Computed values

Compound	Space group	Theory	Result
GaSn2O3(BO3)	P2_1/c, #14	r2SCAN+rVV10	density 5.76 g cm⁻³; energy of cohesion 5.33 eV per atom
Fe3Mo5O12	P1, #1	r2SCAN+U	heat of formation -1.83 eV per atom